Formula; Space group; Functional; Formation energy from the elements [eV per atom]
Sc₂SeS₂; #12; r2SCAN+D4; -2.14
La₂ThPO₄; #10; r²SCAN; -3.38
TaNbO2N2; P-1; r2SCAN+rVV10; -2.15
lithium metagermanate (Li₂GeO₃); #12; PBE0; -2.03
silver copper sulfide (AgCuS); #63; r²SCAN; -0.18
Rh3Be2Ge; P-3m1; r²SCAN; -0.68
Na₂BeH₄; #11; r2SCAN+rVV10; -0.31
NpAl₃; #221; r²SCAN; -0.35
dhcp La; P63/mmc; PBE; 0.00
BaOsO₅; #155; r2SCAN+rVV10; -1.77
Hf(HPO₃)₂; #14; r2SCAN+rVV10; -2.35
α-cesium tetraiodocadmate; -; r2SCAN+rVV10; -1.35
ErNiSi2; Cmcm; r²SCAN; -0.86
Ba₃BiO; #221; r2SCAN+rVV10; -1.75
NiCu₂Zn₃; #123; r²SCAN; -0.15
ThTcSi; #62; r²SCAN; -0.66
MgAl₂Te₄; #160; vdW-DF3-opt2; -0.48
LaRu₂Si₂; #139; r²SCAN; -0.94
BaScGe; P4/nmm; PBE; -0.60
Pr₆Pd₁₃Zn₄; #229; r²SCAN; -0.81
Ba₃Zn₆Si₄TeO₂₀; #12; r²SCAN; -2.45
CsLa₃SbTe; #139; PBE; -0.94
Rb₆Na₂Nb₂O₉; #2; LDA; -2.21
TmAuO2; P63/mmc; r²SCAN; -2.52